First-principles data

crystal  symmetry  case  method  remark  result
tantalum monoarsenide  I41md  W_{Ta}, 1 in 18  hybrid DFT (HSE06)  -  calculated electronic gap between occupied and empty levels 0.000 eV
(0 1 0) BeCd2SeTe2 surface  Imm2  8.5 Å film  hybrid DFT (HSE06)  -  mean nearest-neighbor separation 2.545 Å; distance between the top and bottom atomic planes of the slab 7.197 Å; smallest interatomic separation 2.335 Å
(1 1 0) CuNbRu surface  I4mm  9.1 Å film  DFT-PBEsol  -  E_vac − EF 4.72 eV
Fe4S2SeTe  P4mm  -  r²SCAN+D3(BJ)  -  a-axis length 3.639 Å; c-axis length 5.394 Å; crystallographic density Dx 5.744 g/cm^3; mean nearest-neighbor separation 2.192 Å; mean Se–neighbor distance (4 nearest neighbors) 2.287 Å; mean Te–neighbor distance (4 nearest neighbors) 2.459 Å
Cu3Sn  -  (001)-oriented film, about 10 Å thick, with Ti for the outermost Sn  hybrid DFT (HSE06)  -  calculated band gap Eg 0.00 eV
Ga6Ge5La3Si  R3  -  BEEF-vdW  -  calculated band gap Eg 0.00 eV
As4Ca4CsKRb2  I4mm  -  AM05  doubtful: it includes the strain energy of another functional's geometry  enthalpy of formation -0.93 eV per atom
NaO2Rb5Te  P4/mmm  Te_{Na}^0, 36-atom cell  hybrid DFT (HSE06)  doubtful  calculated maximum bandgap in the neighbourhood of the Fermi energy 1.063 eV